MnFe11Ir4 (Pm-3m) (+0.8% biaxial strain in the (001) plane) was studied in PET-OMat-S (machine-learned potential), where its strain energy per atom equals 1.162 meV/atom and its mean in-plane normal stress in the tension-positive convention equals 1.831 GPa.

Within PBEsol, φ-AgIn2 (I4/mcm) (+0.75% uniaxial strain along [001]) (remark: doubtful: the k-mesh, or the interpolation on it, may be too coarse) is found to have a strain energy per atom of 0.004 meV/atom and a uniaxial stress (+ tensile, − compressive) of 0.496 GPa.

Within MACE-MPA-0 (machine-learned potential), LuNi4Ga2Al (R-3m) (+0.5% biaxial strain in the (10-10) plane) is found to have a strain energy per atom of 0.228 meV/atom and a mean in-plane normal stress in the tension-positive convention of 0.540 GPa.

anti-ThCr2Si2-type Gd2BiO2 ([001], [100] shear strain component = +1.5%) was studied in PET-OMat-S (machine-learned potential), where its strain energy per atom equals 0.341 meV/atom and its tangential stress equals 0.354 GPa.

Within PET-OMat-S (machine-learned potential), ordered Ga0.75Al0.125In0.125As0.875Sb0.125 (Cm) (ε = -1.5% along [001], all other strain components zero) is found to have a strain energy per atom of 1.847 meV/atom and a uniaxial stress (+ tensile, − compressive) of -1.596 GPa.

Within PET-OMat-S (machine-learned potential), FeRh3Al2 (P4/mmm) (-2.4% equibiaxial strain in (001)) is found to have a strain energy per atom of 10.86 meV/atom and a mean in-plane normal stress in the tension-positive convention of -4.999 GPa.

Within PET-OMat-S (machine-learned potential), FeCoPtNi (P2/m) (-1% equibiaxial strain in (100)) is found to have a strain energy per atom of 3.175 meV/atom and a mean in-plane normal stress in the tension-positive convention of -4.135 GPa.

ordered Sc2Ni3Si0.5Ge0.5 (P-3m1) (-1.6% strain applied along the [11-20] axis) was studied in MACE-MPA-0 (machine-learned potential), where its strain energy per atom equals 2.138 meV/atom and its uniaxial stress (+ tensile, − compressive) equals -3.078 GPa.

Within BEEF-vdW, AlB2-type CrB2 (P6/mmm) (+1.5% equibiaxial strain in (0001)) (remark: doubtful) is found to have a strain energy per atom of 6.393 meV/atom and a mean in-plane normal stress in the tension-positive convention of 8.704 GPa.

Within PET-OMat-S (machine-learned potential), Sr2MnO3 (C2/c) (+2% equibiaxial strain in (001)) (remark: not the ground state) is found to have a strain energy per atom of 4.623 meV/atom and a mean in-plane normal stress in the tension-positive convention of 2.224 GPa.

GaB5P6 (P3m1) (-3% equibiaxial strain in (10-10)) was studied in SevenNet-l3i5 (machine-learned potential), where its strain energy per atom equals 20.61 meV/atom and its mean in-plane normal stress in the tension-positive convention equals -9.009 GPa.

Within PBEsol, La2Sn2O7 (Fd-3m) (+2.25% shear strain between [001] and [110]) is found to have a strain energy per atom of 1.944 meV/atom and a tangential stress of 1.947 GPa.

In5GaAlN7 (R3m) (ε = -1.5% along [0001], all other strain components zero) was studied in r2SCAN, where its strain energy per atom equals 3.703 meV/atom and its uniaxial stress (+ tensile, − compressive) equals -6.436 GPa.

Within r2SCAN, HfZr2Pt4Bi4 (I-42m) ([100], [001] shear strain component = +1.12%) is found to have a strain energy per atom of 0.449 meV/atom and a tangential stress of 0.522 GPa.

MoSi2-type Ti2Pd (I4/mmm) (+1.5% strain applied along the [001] axis) was studied in PET-OMat-S (machine-learned potential), where its strain energy per atom equals 0.823 meV/atom and its uniaxial stress (+ tensile, − compressive) equals 1.008 GPa.

Within GFN1-xTB (tight binding), beta1-Ni3Si ([110], [001] shear strain component = +3.6%) is found to have a strain energy per atom of 1.030 meV/atom and a tangential stress of 0.664 GPa.